Simulation summary

formula	space group	system	functional	remark	result
Mn2Ge	P63/mmc	-	r2SCAN	-	per-axis rms displacement of Mn atoms from equilibrium at 298 K 0.093 Å; per-axis rms displacement of Ge atoms from equilibrium at 298 K 0.089 Å
Al2CaAs2O7	R32, #155	hole carriers	HSE06 with spin–orbit coupling	The holes are so heavy that they may hop rather than move in bands, which the calculation assumes	900 K Seebeck coefficient when doped to 1e+18 carriers per cubic centimeter 871 μV/K; 900 K Seebeck coefficient when doped to 1e+19 carriers per cubic centimeter 672 μV/K; 900 K Seebeck coefficient when doped to 1e+20 carriers per cubic centimeter 474 μV/K; 900 K Seebeck coefficient when doped to 1e+21 carriers per cubic centimeter 276 μV/K
InS	R3m, #160	hole carriers	HSE06 with spin–orbit coupling	-	600 K Seebeck coefficient when doped to 1e+18 carriers per cubic centimeter 555 μV/K; 600 K Seebeck coefficient when doped to 1e+19 carriers per cubic centimeter 358 μV/K; 600 K Seebeck coefficient when doped to 1e+20 carriers per cubic centimeter 172 μV/K; 600 K Seebeck coefficient when doped to 1e+21 carriers per cubic centimeter 49 μV/K
PtBa2	R-3m, #166	-	r2SCAN+rVV10	-	mean phonon frequency ⟨ω⟩ for Ba atoms 74 cm-1; mean phonon frequency ⟨ω⟩ for Pt atoms 63 cm-1